Calculated properties

PBE run on GaAlP2 [R3m], Al_P^{0} (next to 1 Al and 3 Ga), 28-atom host supercell (remark: doubtful: the moment doesn't fit the electron count, so bands are partly filled on this k-mesh) finished: total spin moment per cell = 1.837 μ_B, maximum site-projected spin moment = 0.131 μ_B
PBEsol run on W6C5 [C2/m] finished: volume = 11 Å³ per atom
optB88-vdW run on TaSnSe4 [P-3m1], Se_Sn^{0}, vs. pure elements, 24 atoms/cell (remark: doubtful: it includes the strain energy of another functional's geometry) finished: formation energy = 1.0 eV
PBEsol run on gamma-zirconium monohydride [P4_2/mmc], v_Zr^{0}, 32-atom host supercell finished: mean outward relaxation of the nearest neighbours around the defect = -0.167 Å, max. displacement of host atoms = 0.239 Å
r2SCAN+D3(BJ) run on HfTiSe4 [C2/m], sheet, 2 layers finished: valence band maximum below the vacuum level = 5.6 eV
PBE run on rock-salt lead telluride(001) surface, 13.1-Å-thick slab finished: valence band maximum below the vacuum level = 4.6 eV [lab value: PbTe (Fm-3m): ionisation energy = 5 eV (photoemission threshold)]
PBEsol run on WC-type NbN [P-6m2], (11-20) surface, 5.9 Å film finished: workfunction = 4.1 eV [lab value: NbN (phase not stated): work function = 3.92 eV]
PBE run on WSiC2 [P6_3mc] finished: lowest ω_opt(Γ) (< 0 if imaginary) = 51.98 cm^-1
r²SCAN run on WMoN2(11-20) surface [P3m1], 4.2-Å-thick slab finished: density of states within about 0.2 eV of the Fermi energy = 0.418 states/eV per atom
SevenNet-0 (machine-learned potential) run on CdZnNF(11-20) surface [P3m1], 6.8-Å-thick slab finished: E_surf = 0.4 J m⁻²
PBE run on VMoGe4 [P2_1/m] finished: ΔEf = -0.1 eV/atom
LDA run on gamma-gallium selenide [R3m], S_Se (site 2 of 2), substituted fraction x = 1/14 (remark: doubtful: it includes the strain energy of another functional's geometry) finished: substitution energy E_sub = -0.3 eV